Calculated properties

We ran rev-vdW-DF2 on the reaction SiN(CH3)2* + H* → HN(CH3)2* + Si* on Si-terminated TiSi(210) (axes b < c < a) (remark: not checked against measurements) and found that its ΔE of reaction with adsorbates at infinite separation is 0.02 eV.
We ran optB88-vdW//r2SCAN+rVV10 on the reaction Mo(PhEt)2 → C16H19Mo* + H* (by C-H scission; Mo(PhEt)2 = bis(ethylbenzene)molybdenum) at a full inhibitor layer of (dimethylamino)trimethylsilane (bound by SiMe3(NMe2) → SiC5H14N* + ½ H2; 2.0 per nm²) on W(110) (clean surface) (1.48 nm² cell) (remark: not checked against measurements; a structure isn't fully relaxed; other bonds change too; the inhibitors move aside, over an unknown barrier) and found that its E(adsorbed products) − E(separated reactants) is 0.69 eV.
When the reaction H* + H* → H2(g) (recombinative desorption) at two neighbouring top atoms (N-H and N-H) on hydrogen-terminated GaN(000-1) surface (H on three top atoms in four, 1.05 nm² cell) is calculated with r2SCAN+rVV10 (remark: not checked against measurements; its electronic state is in doubt), the reaction energy to the adsorbed products, before desorption is 4.73 eV and the energy required to desorb the gaseous product is 0.06 eV.
We ran r2SCAN+rVV10 on the reaction [C5H7O2]* + Mo(cht)(CO)3 → [C5H7O2]Mo(cht)(CO)2* + CO (Mo(cht)(CO)3 = tricarbonyl(cycloheptatriene)molybdenum) at a full inhibitor layer of acetylacetone (enol) (bound by Hacac + OH* → C5H7O2* + H2O; 3.6 per nm²) on amorphous Al2O3 with 7.2 OH per nm² (1.11 nm² cell) (remark: not checked against measurements; one patch of a glass that a learned potential made; the slab has a lower form) and found that its E(adsorbed products) − E(separated reactants) is 0.92 eV.
We ran RPBE//rev-vdW-DF2 on the reaction CH2CH* → CH2* + CH* on Al/Rh-terminated RhAl(110) (remark: not checked against measurements) and found that its ΔE of reaction with adsorbates at infinite separation is 1.16 eV.
We ran optB88-vdW//r2SCAN+rVV10 on the reaction Ru(tmm)(CO)3 → Ru(tmm)(CO)2* + CO (Ru(tmm)(CO)3 = tricarbonyl(trimethylenemethane)ruthenium) at a full inhibitor layer of 3-hexyne (bound by hexyne + H* → C6H11*; 2.7 per nm²), less one molecule per cell, on amorphous TiO2 with 4.1 OH per nm² (1.46 nm² cell) (remark: not checked against measurements; one patch of a glass that a learned potential made; the separated products may be too high) and found that its ΔE_rxn (separated reactants → separated products) is 0.45 eV.
We ran r2SCAN+rVV10//rev-vdW-DF2 on the reaction SiH2OC(CH3)(CHC(CH3)(O))* → SiHOC(CH3)(CHC(CH3)(O))* + H* on Co(0001) (remark: not checked against measurements) and found that its ΔE of reaction with adsorbates at infinite separation is -0.21 eV.
When NH2NH(a) → NH2(a) + NH(a) on the copper (111) surface is calculated with RPBE//rev-vdW-DF2 (remark: not checked against measurements), the ΔE of reaction with adsorbates at infinite separation is -0.55 eV.